Within r2SCAN+D3(BJ)-ATM, the (0001) surface of MoZn3 (P6_3/mmc) (thickness t = 6.6 Å) is found to have a theoretical band gap of 0.00 eV.

Within HISS, a (110)-oriented film of TaPt5 (around 14 Å thick, {311} surface in the parent cubic setting, substitutional Rh on the outermost Pt sites) is found to have a density of states within about 0.2 eV of the Fermi level of 0.456 states/eV per atom.

Within rVV10, a two-dimensional crystal of NbFe2Te3 (P2_1/m) (thickness 1 layer) is found to have an energy of formation of -0.08 eV/atom.

Within BEEF-vdW, Nb2WMo6 (C2/m) is found to have a density of states within about 0.2 eV of the Fermi level of 0.538 states/eV per atom.